First-principles data

- c-BN, chromium dopant on a boron site, charge -2, spin 5/2, about Td symmetry, nucleus: B with 4 N at 1.48 to 1.59 Å, 2.58 Å from the atom with the most spin, mean of 12 alike: PBEsol on HSE06 geometries ¹¹B Fermi contact term A_iso 2.24 MHz, dipolar hyperfine coupling T of ¹¹B (A∥ = a_iso + 2T) 1.03 MHz, ¹¹B quadrupolar coupling constant CQ -0.68 MHz, spin-up minus spin-down electron count in the atom's Voronoi cell 0.040 electrons